Calculations on InGaAlAs3 [Imm2] with PBE+rVV10L (remark: doubtful: the gap is so narrow that the bands may be inverted) yield a hole mass (harmonic mean over directions) of 0.055 m_e.
Calculations on HfSnO4 [P-4m2] (keeping the HfTiO4 lattice) with DFT (PBEsol) yield a computed band gap of 2.20 eV.
With DFT (PBEsol), we obtain for Ba2ZrMoO6 [Fm-3m] a density of states within about 0.2 eV of the Fermi level of 0.380 states/eV per atom and a spin polarisation near the Fermi level of 22.25 %.
With PBE+D3(BJ), we obtain for B4N3P [Imm2] (remark: without LO-TO splitting) a highest zone-center phonon frequency of 1531 cm⁻¹.
Calculations on Ge2SbGaTe5 [P3m1] (+2% biaxial strain in the (0001) plane, other dimensions held) with vdW-DF-C09 (remark: doubtful) yield a density of states within about 0.2 eV of the Fermi level of 0.248 states/eV per atom.
With MACE-MPA-0 (machine-learned potential), we obtain for CaAgO2 [Cmme] (-1.2% strain applied along the [001] axis) a volume of 13.7 Å³ per atom.
With DFT (PBE), we obtain for Cs (cesium) [Im-3m] a density of states within about 0.2 eV of the Fermi level of 1.270 states/eV per atom and a mean Fermi velocity of 5.495 10⁵ m/s.
With rSCAN, we obtain for hcp titanium a density of states within about 0.2 eV of the Fermi level of 0.846 states/eV per atom.
With PET-MAD-S 1.6 (machine-learned potential), we obtain for Ti7NbC4 [R3m] a volume of 13.4 Å³ per atom.
With DFT (PBEsol), we obtain for a sheet of GeCrTe3 an ionization potential of 4.86 eV.
With HSE06@PBE, we obtain for Hf3ZrO8 [Amm2] (sheared by +1.12% between the [010] and [100] axes) a computed band gap of 6.37 eV.
Calculations on ZrWN2 [P-6m2] with BLYP+SOC yield a density of states within about 0.2 eV of the Fermi level of 0.169 states/eV per atom and a mean Fermi velocity of 2.486 10⁵ m/s.
Calculations on GaAlN2 [Pmn21] with DFT (PBE) yield a density of 4.622 g/cm³, a mean distance to the nearest neighbour of 1.917 Å, a lattice constant a of 3.164 Å, a lattice constant b of 6.329 Å, a lattice constant c of 4.474 Å and a mean distance from the N site to its 4 nearest neighbours of 1.938 Å.
Calculations on Zr3MnFe8 [R3m] with DFT (PBE) yield a formation energy of -0.22 eV per atom.
Calculations on WMoS4 [P-6m2] (-1% biaxial strain in the (0001) plane) with PET-OMat-S+D3(BJ) (machine-learned potential) (remark: without LO-TO splitting) yield a highest zone-center phonon frequency of 463 cm⁻¹.
With GW (G0W0@LDA), we obtain for 2H-tungsten diselenide [P63/mmc] (remark: doubtful) a computed smallest direct gap of 2.269 eV. Experimentally, it has a smallest direct gap of 1.71 eV (2H, 77 K, A exciton transition energy, exciton binding not added).
Calculations on LaAl2B [P6222] (+2% uniaxial strain along [11-20]) with DFT-LDA yield a density of states within about 0.4 eV of the Fermi level of 0.487 states/eV per atom.
With DFT (PBEsol), we obtain for TaRuC2 [P-6m2] (P = 3 GPa) a lattice constant a of 3.017 Å, a lattice constant c of 5.175 Å, a density of 12.45 g/cm³, a mean distance to the nearest neighbour of 2.150 Å and a mean distance from the Ru site to its 6 nearest neighbours of 2.129 Å.
With DFT (PBE), we obtain for K2ClBr [P4/mmm] (P = 4.5 GPa) a mean electron effective mass of 0.39 electron masses.
With DFT (r2SCAN), we obtain for GaAl2Sb2As [P3m1] a computed smallest direct gap of 0.588 eV.
With PW91, we obtain for In2NAs [Pm] a density of states within about 0.4 eV of the Fermi level of 0.120 states/eV per atom.
With DFT (PBEsol), we obtain for face-centered cubic cobalt a net magnetic moment of 1.61 μB per atom. Experiment gives Co (Fm-3m) a saturation moment per atom of 1.7 μB (fcc, bulk phase value).
With optB86b-vdW, we obtain for distorted 1T-niobium ditelluride (under biaxial strain of +1.6% in the (001) plane) a density of states within about 0.2 eV of the Fermi level of 0.436 states/eV per atom.
Calculations on MgCd2Te3 [P3m1] with DFT (PBEsol) yield a computed smallest direct gap of 0.984 eV.